When the 193Ir Mössbauer resonance in La$_6$RuIr$_2$Pd in R3 is calculated with r2SCAN meta-GGA, the ⟨δ⟩ relative to Ir metal is 3.38 mm/s. When the 193Ir Mössbauer resonance in Ti$_4$CoIr$_3$ in I4/mmm is calculated with r2SCAN meta-GGA, the ⟨δ⟩ relative to Ir metal is 1.80 mm/s. We ran r2SCAN meta-GGA on the 193Ir Mössbauer resonance in Mo$_2$Ir$_3$Zn in P4/mmm and found that its ⟨δ⟩ relative to Ir metal is 0.65 mm/s. When the 193Ir Mössbauer resonance in Zr$_4$Ir$_7$Ga$_6$ in Im$\bar{3}$m is calculated with r2SCAN meta-GGA, the ⟨δ⟩ relative to Ir metal is 0.18 mm/s. We ran r2SCAN meta-GGA on the 193Ir Mössbauer resonance in W$_2$Co$_3$Ir$_3$ in Pm and found that its ⟨δ⟩ relative to Ir metal is 1.12 mm/s. When the 193Ir Mössbauer resonance in CaIr$_2$Ga$_2$ in P4/nmm is calculated with r2SCAN meta-GGA, the ⟨δ⟩ relative to Ir metal is 0.48 mm/s. We ran r2SCAN meta-GGA on the 193Ir Mössbauer spectrum of Sc2FeIr9 in P4/mmm and found that its ⟨δ⟩ relative to Ir metal is 0.58 mm/s. When the 193Ir Mössbauer resonance in MgTa$_2$Ir$_3$Sb$_3$ in Cc is calculated with r2SCAN meta-GGA, the ⟨δ⟩ relative to Ir metal is 0.50 mm/s. We ran r2SCAN meta-GGA on the 193Ir Mössbauer resonance in Hf$_4$NiIr$_3$ in I4/mmm and found that its ⟨δ⟩ relative to Ir metal is 1.89 mm/s. We ran r2SCAN meta-GGA on the 193Ir Mössbauer spectrum of Fe4Ir5Ga in P4/mmm and found that its ⟨δ⟩ relative to Ir metal is -0.20 mm/s. We ran r2SCAN meta-GGA on the 193Ir Mössbauer resonance in Sr$_2$MnIr$_3$Ge$_4$ in P$\bar{4}$m2 and found that its ⟨δ⟩ relative to Ir metal is 0.51 mm/s. When the 193Ir Mössbauer resonance in Ba$_6$Ir$_2$In in Immm is calculated with r2SCAN meta-GGA, the ⟨δ⟩ relative to Ir metal is 2.02 mm/s. When the 193Ir Mössbauer resonance in ScTi$_2$Ir$_3$ in P4/mmm is calculated with r2SCAN meta-GGA, the ⟨δ⟩ relative to Ir metal is 1.28 mm/s. We ran r2SCAN meta-GGA on the 193Ir Mössbauer resonance in Ir$_4$PtGa$_5$ in P4/mmm and found that its ⟨δ⟩ relative to Ir metal is -0.97 mm/s. We ran r2SCAN meta-GGA on the 193Ir Mössbauer resonance in Ca$_3$LaIr$_2$ in C2/m and found that its ⟨δ⟩ relative to Ir metal is 2.19 mm/s. When the 193Ir Mössbauer resonance in Ir$_5$Pt in P4/mmm is calculated with r2SCAN meta-GGA, the ⟨δ⟩ relative to Ir metal is -0.05 mm/s. We ran r2SCAN meta-GGA on the 193Ir Mössbauer resonance in ordered Hf$_{0.5}$Ti$_{0.5}$IrAs in Pm and found that its ⟨δ⟩ relative to Ir metal is 0.48 mm/s. We ran r2SCAN meta-GGA on the 193Ir Mössbauer resonance in CoIr in Cm and found that its ⟨δ⟩ relative to Ir metal is 0.60 mm/s. We ran r2SCAN meta-GGA on the 193Ir Mössbauer resonance in TiIr$_3$Ga$_2$ in Cmmm and found that its ⟨δ⟩ relative to Ir metal is -0.32 mm/s. We ran r2SCAN meta-GGA on the 193Ir Mössbauer resonance in SrIr$_3$Ga$_4$ in P4/mmm and found that its ⟨δ⟩ relative to Ir metal is 1.27 mm/s. When the 193Ir Mössbauer resonance in LiTi$_2$CoIr$_2$Al$_2$ in P$\bar{4}$m2 is calculated with r2SCAN meta-GGA, the ⟨δ⟩ relative to Ir metal is 1.47 mm/s. When the 193Ir Mössbauer resonance in Y$_2$Ir$_7$B$_3$ in P6/mmm is calculated with r2SCAN meta-GGA, the ⟨δ⟩ relative to Ir metal is 0.15 mm/s. We ran r2SCAN meta-GGA on the 193Ir Mössbauer resonance in AcCuIrO$_5$ in P$\bar{1}$ and found that its ⟨δ⟩ relative to Ir metal is -0.05 mm/s. We ran r2SCAN meta-GGA on the 193Ir Mössbauer spectrum of TaIr5Al4 in P4/mmm and found that its ⟨δ⟩ relative to Ir metal is -0.11 mm/s.